First-principles data

Formula & Space group & Theory & Compression modulus [GPa] & experiment \\
\hline
hexagonal LaRh$_3$Ga$_2$ & #191 & DFT-r2SCAN & 153 & - \\
Ag2CdSnTeSe3 & Cm & r²SCAN+rVV10 & 48 & - \\
alpha-Ti & - & DFT-PBEsol & 119 & bulk modulus 108 GPa (polycrystal, annealed, commercial purity) \\
orthorhombic Sc$_2$Ir$_3$Al & #65 & DFT-r2SCAN & 200 & - \\
trigonal BiSb$_2$Te$_3$ & #164 & DFT-r2SCAN & 24 & - \\
triclinic PdZr$_{15}$O$_{32}$ & #1 & DFT-r2SCAN & 139 & - \\
monoclinic Ba$_2$ZnO$_3$ & #15 & r²SCAN+rVV10 & 88 & - \\
triclinic In$_{28}$Ga$_3$BO$_{48}$ & #2 & DFT-r2SCAN & 153 & - \\
monoclinic K$_2$Ge$_2$O$_5$ & #9 & r²SCAN+rVV10 & 37 & - \\
Th2SbN2 & I4/mmm & DFT-r2SCAN & 77 & - \\
tetragonal Cu$_4$MnSe$_4$ & #121 & r²SCAN+rVV10 & 72 & - \\
rhombohedral Ni$_2$PtSi$_4$ & #166 & DFT-r2SCAN & 181 & - \\
TbAl2Si2 & P-3m1 & DFT-r2SCAN & 84 & - \\
tetragonal Pr$_2$MgGe$_2$ & #127 & DFT-r2SCAN & 69 & - \\
orthorhombic RbBaPS$_4$ & #62 & DFT-r2SCAN & 20 & - \\
hexagonal Ti$_2$Fe$_3$Ir & #194 & DFT-r2SCAN & 154 & - \\
orthorhombic TlSrAsO$_4$ & #19 & DFT-r2SCAN & 64 & - \\
tetragonal ScIr$_2$In & #123 & DFT-r2SCAN & 191 & - \\
tetragonal Fe$_6$CoAl & #123 & DFT-r2SCAN & 174 & - \\
cubic Mg$_3$NF$_3$ & #221 & r²SCAN+rVV10 & 122 & - \\
AgHg8Zn3Se12 & P1 & r²SCAN+rVV10 & 57 & - \\
Cd4B6O13 & I-43m & DFT-r2SCAN & 187 & - \\
IrO2 & P42/mnm & r²SCAN+rVV10 & 307 & - \\
rhombohedral CaSnF$_6$ & #148 & r²SCAN+U & 7 & - \\